- 3C-SiC [F-43m], Fe on Si's site, 3C polytype, charge +1, spin 1/2, about D2d symmetry, nucleus: Si with 4 C at 1.88 to 1.89 Å, 4.36 Å from the atom with the most spin, mean of 2 alike: PBEsol on HSE06 geometries (remark: the ground state is unsure; may be spin-contaminated; not a gapped ground state in this method; the isotropic part lacks core polarization) ²⁹Si isotropic hyperfine coupling constant -0.34 MHz, ²⁹Si dipolar hyperfine coupling T (A∥ = a_iso + 2T) -0.20 MHz